Simulation summary

[HSE06 ΔSCF on r2SCAN+rVV10 geometries] zinc-blende ZnS(110) at one H2S per top Zn, of which 1/3 have split into SH and H, surface Zn atom (bonded to 3 S, and to O of the adsorbate; 2.2 Å below the adsorbate-free surface's top heavy atom) beside reacted O3 (split into HO2 (with H from the slab, on S) and HOS (with SH from the slab, on Zn)), coverage 0.82 × 10¹⁴ cm⁻² (remark: its lab check passed, but had no case like this; the surface is metastable, as it has a lower form; other products may be lower): XPS chemical shift of Zn 2p3/2 from the substrate component = 0.38 eV
[PBEsol ΔSCF on r2SCAN+rVV10 geometries] fluorinated wurtzite ZnO(10-10), with 11.9 F per nm², surface Zn atom (bonded to 2 O and 2 F, and to O of the adsorbate; 2.6 Å below the adsorbate-free surface's top heavy atom) beside intact adsorbed acetic acid, coverage 0.75 per nm² (remark: its lab check passed, but had no case like this; the surface is metastable, as it has a lower form): XPS chemical shift of Zn 2p3/2 from the substrate component = 0.40 eV